HISS gives substitutional silver on the tin site (Ag_Sn) in tetragonal rutile SnO₂ (total spin moment of 2 μB in the -1 charge state and 1 μB in the -2 charge state) (remark: such barriers missed their lab check, and real ones can be far lower) a classical capture barrier from the configuration-coordinate curves (electron capture at charge -1) of 0.00 eV, a Marcus capture barrier (electron capture at charge -1) of 0.00 eV, a classical capture barrier from the configuration-coordinate curves (hole capture at charge -2) of 1.57 eV and a Marcus capture barrier (hole capture at charge -2) of 1.18 eV.

HISS gives an aluminum–oxygen defect pair (Al_Si–O_N) in β-Si₃N₄ (P6₃/m, No. 176) (N site, CN = 3 (Si), d_avg = 1.73 Å, M = 0 μB (q = 0), 1 μB (q = -1)) (remark: one charge is never the lowest (negative U); one vibration describes it poorly; from an extrapolated curve; such barriers missed their lab check, and real ones can be far lower) a classical capture barrier from the configuration-coordinate curves (electron capture at charge 0) of 0.77 eV, a Marcus capture barrier (electron capture at charge 0) of 0.43 eV and a Marcus capture barrier (hole capture at charge -1) of 0.70 eV.

HSE predicts that a hydrogen–oxygen defect pair (Hᵢ–Oᵢ) in monoclinic HfO₂ (total magnetic moment 1 μB for q = -2 and 0 μB for q = -3, metastable configuration at q = -2) (remark: one charge is never the lowest (negative U); the pair isn't bound at some charges; the host also self-traps holes; from an extrapolated curve; such barriers missed their lab check, and real ones can be far lower) has a classical capture barrier from the configuration-coordinate curves (hole capture at charge -3) of 0.54 eV.

DD-r2SCAN predicts that a carbon–chlorine defect pair (C_Si–Cl_C) in 4H-SiC (P6₃mc, No. 186) (at the hexagonal C site and the quasi-cubic Si site, total magnetic moment 0 μB (charge +3) and 1 μB (charge +2), metastable state of charge +2) (remark: such barriers missed their lab check, and real ones can be far lower) has a classical capture barrier from the configuration-coordinate curves (hole capture at charge +2) of 0.19 eV and a Marcus capture barrier (hole capture at charge +2) of 0.23 eV.

HSE gives Cr on Hf's site in HfZrO4 (Pc) (net spin 2 μB at charge 0 and 3 μB at charge -1) (remark: the host also self-traps holes; such barriers missed their lab check, and real ones can be far lower) a classical capture barrier from the configuration-coordinate curves (hole capture at charge -1) of 0.08 eV and a Marcus capture barrier (hole capture at charge -1) of 0.03 eV.

HISS predicts that an aluminum vacancy (V_Al) in theta-Al₂O₃ (at the Al site with 4 O neighbors (average distance 1.77 Å), spin moment 2 μB in the -1 charge state and 1 μB in the -2 charge state, with the -1 charge state in a metastable structure) (remark: from an extrapolated curve; such barriers missed their lab check, and real ones can be far lower) has a classical capture barrier from the configuration-coordinate curves (electron capture at charge -1) of 2.32 eV and a classical capture barrier from the configuration-coordinate curves (hole capture at charge -2) of 0.08 eV.

HSE gives a vacancy–hydrogen defect pair (V_C–Hᵢ) in cubic diamond (C) (total spin moment of 2 μB in the -1 charge state and 1 μB in the -2 charge state) (remark: from an extrapolated curve; such barriers missed their lab check, and real ones can be far lower) a classical capture barrier from the configuration-coordinate curves (electron capture at charge -1) of 1.05 eV.

HISS gives a bismuth–platinum defect pair (Bi_Si–Pt_Si) in Si (total magnetic moment 1 μB for q = 0 and 0 μB for q = -1, metastable configuration at q = -1) (remark: the spin is unsure; from an extrapolated curve; such barriers missed their lab check, and real ones can be far lower) a classical capture barrier from the configuration-coordinate curves (electron capture at charge 0) of 0.31 eV and a classical capture barrier from the configuration-coordinate curves (hole capture at charge -1) of 2.48 eV.

DD-r2SCAN gives a tin–vacancy defect pair (Sn_Ga–V_Zn) in InGaZnO₄ (P2/m, No. 10) (cation-ordered structure, total magnetic moment 1 μB for q = +2 and 0 μB for q = +1) (remark: one charge is never the lowest (negative U); such barriers missed their lab check, and real ones can be far lower) a classical capture barrier from the configuration-coordinate curves (electron capture at charge +2) of 0.11 eV, a Marcus capture barrier (electron capture at charge +2) of 0.13 eV and a Marcus capture barrier (hole capture at charge +1) of 0.00 eV.

HSE predicts that In on Ga's site next to a vacancy of Ga in wurtzite GaN (P63mc) (net spin 2 μB at charge +1 and 3 μB at charge 0) (remark: the same atoms are lower as another defect; may be a broken-symmetry spin state; the spin is unsure; the carrier changes its orbital on the way; from an extrapolated curve; such barriers missed their lab check, and real ones can be far lower) has a classical capture barrier from the configuration-coordinate curves (hole capture at charge 0) of 0.02 eV.

HSE gives Fe on La's site in hexagonal La2O3 (P-3m1) (net spin 6 μB at charge +1 and 5 μB at charge 0) (remark: the host also self-traps holes; from an extrapolated curve; such barriers missed their lab check, and real ones can be far lower) a classical capture barrier from the configuration-coordinate curves (hole capture at charge 0) of 0.02 eV and a Marcus capture barrier (hole capture at charge 0) of 0.03 eV.

DD-r2SCAN gives substitutional strontium on the aluminum site (Sr_Al) in AlN (total magnetic moment 3 μB for q = +2 and 2 μB for q = +1, metastable configuration at q = +1) (remark: the spin is unsure; such barriers missed their lab check, and real ones can be far lower) a classical capture barrier from the configuration-coordinate curves (hole capture at charge +1) of 0.00 eV and a Marcus capture barrier (hole capture at charge +1) of 0.00 eV.

HISS gives substitutional titanium on the gallium site (Ti_Ga) in beta-Ga₂O₃ (C2/m, No. 12) (Ga site, CN = 6 (O), d_avg = 2.00 Å, M = 0 μB (q = +1), 1 μB (q = 0)) (remark: the host also self-traps holes; such barriers missed their lab check, and real ones can be far lower) a classical capture barrier from the configuration-coordinate curves (hole capture at charge 0) of 1.64 eV and a Marcus capture barrier (hole capture at charge 0) of 1.37 eV.

r²SCAN predicts that substitutional chromium on the titanium site (Cr_Ti) in rutile TiO₂ (total spin moment of 1 μB in the +1 charge state and 2 μB in the 0 charge state) (remark: depends on the cell's size; such barriers missed their lab check, and real ones can be far lower) has a classical capture barrier from the configuration-coordinate curves (electron capture at charge +1) of 0.22 eV.

DD-r2SCAN gives the oxygen self-interstitial (Oᵢ) in monoclinic ZrO₂ (total spin moment of 1 μB in the +1 charge state and 0 μB in the 0 charge state) (remark: one charge is never the lowest (negative U); one vibration describes it poorly; the host also self-traps holes; from an extrapolated curve; such barriers missed their lab check, and real ones can be far lower) a classical capture barrier from the configuration-coordinate curves (hole capture at charge 0) of 0.00 eV and a Marcus capture barrier (hole capture at charge 0) of 0.01 eV.

DD-r2SCAN predicts that substitutional antimony on the yttrium site (Sb_Y) in cubic Y₂O₃ (Y site, CN = 6 (O), d_avg = 2.28 Å, M = 1 μB (q = -1), 0 μB (q = -2)) (remark: one charge is never the lowest (negative U); such barriers missed their lab check, and real ones can be far lower) has a classical capture barrier from the configuration-coordinate curves (electron capture at charge -1) of 0.09 eV and a Marcus capture barrier (electron capture at charge -1) of 0.12 eV.